Calculations on sodium manganese vanadium sulfide (Na2MnV2S6) in C2/m with r²SCAN yield a g(E_F) of 0.23 per eV per atom.

Calculations on the Sr-In-Sn compound Sr3In6Sn5 in Pmmn with r²SCAN yield a g(E_F) of 0.35 per eV per atom.

Calculations on lanthanum nickel aluminum nitride (LaNiAlN) in P4/nmm with r²SCAN yield a g(E_F) of 0.37 per eV per atom.

With r²SCAN, we obtain for the Ca-Pd-Ag compound Ca2Pd2Ag in C2/c a g(E_F) of 0.29 per eV per atom.

With r²SCAN, we obtain for the Ti-Cu-Al compound TiCuAl in Cmcm a g(E_F) of 0.48 per eV per atom.

With r²SCAN, we obtain for Ti2Pd9Au in P4/mmm a g(E_F) of 0.47 per eV per atom.

Calculations on strontium iridium indium carbide (Sr2IrInC) in P4/mmm with r²SCAN yield a g(E_F) of 0.40 per eV per atom.

Calculations on the Ni-Pd-Au-Zn compound NiPdAuZn in F-43m with r²SCAN yield a g(E_F) of 0.51 per eV per atom.

Calculations on the Mg-Ag-Zn compound Mg3Ag12Zn in P4/mmm with r²SCAN yield a g(E_F) of 0.25 per eV per atom.

Calculations on YSc2Zr2 in P4/mbm with r²SCAN yield a g(E_F) of 0.88 per eV per atom.

Calculations on scandium cobalt boride (ScCo4B4) in P42/nmc with r²SCAN yield a g(E_F) of 0.32 per eV per atom.

Calculations on CaBa4Sb3O12 in Im-3m with r²SCAN yield a g(E_F) of 0.10 per eV per atom.

With r²SCAN+U, we obtain for barium lanthanum titanium oxide (BaLaTi2O6) in P4/mmm a g(E_F) of 0.19 per eV per atom.

Calculations on the Zr-Au-Zn compound ZrAuZn in P-62m with r²SCAN yield a g(E_F) of 0.36 per eV per atom.

Calculations on strontium palladium arsenide (SrPd6As2) in P4/mmm with r²SCAN yield a g(E_F) of 0.61 per eV per atom.

Calculations on SmAu2Al2 in P4/nmm with r²SCAN yield a g(E_F) of 0.43 per eV per atom.

With r²SCAN, we obtain for the Y-Pd-Pt-Al compound YPdPtAl in P-6m2 a g(E_F) of 0.51 per eV per atom.

Calculations on the Sc-Ni-Ga compound ScNiGa4 in Cmcm with r²SCAN yield a g(E_F) of 0.29 per eV per atom.

Calculations on the Ca-Cu-Ga compound Ca2Cu3Ga in P63/mmc with r²SCAN yield a g(E_F) of 0.44 per eV per atom.

With r²SCAN, we obtain for the Sc-Pd-Pt compound ScPd5Pt6 in Immm a g(E_F) of 1.30 per eV per atom.

With r²SCAN, we obtain for the Hf-Cr-Co compound HfCrCo in Amm2 a g(E_F) of 0.88 per eV per atom.

With r²SCAN, we obtain for scandium rhodium silicide (ScRh2Si2) in I4/mmm a g(E_F) of 0.41 per eV per atom.

With r²SCAN, we obtain for the Ca-Rh-Al compound CaRh2Al9 in I41/amd a g(E_F) of 0.37 per eV per atom.

Calculations on strontium gold germanide (SrAu6Ge2) in C2/m with r²SCAN yield a g(E_F) of 0.31 per eV per atom.